Computed values

Crystal & Case & Method & Remark & Computed energy gap E_g of the thin slab with its surface states prior to the reaction [eV] & pre-reaction highest occupied energy level of the slab with respect to vacuum [eV] & Lowest unoccupied level of the slab relative to the vacuum level before reaction [eV] \\
\hline
Si(110), with one H on each top Si atom & etch step (*Si)Si(OH)3 + H2O(g) + NH3(g) → *SiH + NH3(g) + Si(OH)4(g) (H2O breaking the last Si-Si back bond, with NH3 as the proton's relay; once the site has reacted with 2 H2O), 1.25 nm² cell & HSE06-D3(BJ)//r2SCAN+rVV10 & its k-points omit Γ, so the gap may be too wide & 2.50 & -5.47 & -2.96 \\